{"formula": "Cd2 Ga3 In1 O8", "sg": "No. 166", "case": "+2.4% biaxial strain in the (0001) plane, other dimensions held", "xc": "GGA-PBEsol", "mean distance to the nearest neighbour [Å]": 2.077, "shortest distance from Cd to its first shell of neighbours [Å]": 2.194, "longest distance from Cd to its first shell of neighbours [Å]": 2.213}
{"formula": "Au7 In1 O4", "sg": "No. 12", "case": "+3% biaxial strain in the (100) plane, other dimensions held", "xc": "GGA-PBE", "remark": "doubtful", "mean distance to the nearest neighbour [Å]": 2.143, "shortest distance from O to its first shell of neighbours [Å]": 2.073, "longest distance from O to its first shell of neighbours [Å]": 2.162}
{"formula": "Li3N", "sg": "P6/mmm", "case": "+3% biaxial strain in the (10-10) plane, other dimensions held", "xc": "GGA-PBEsol", "mean distance to the nearest neighbour [Å]": 2.027, "shortest distance from N to its first shell of neighbours [Å]": 1.982, "longest distance from N to its first shell of neighbours [Å]": 2.137}
{"formula": "Al1 Na1 S1 Se1", "sg": "No. 160", "case": "on the lattice of AgAlSSe", "xc": "DFT-LDA", "mean distance to the nearest neighbour [Å]": 2.271, "mean distance from the Na site to its 4 nearest neighbours [Å]": 2.487}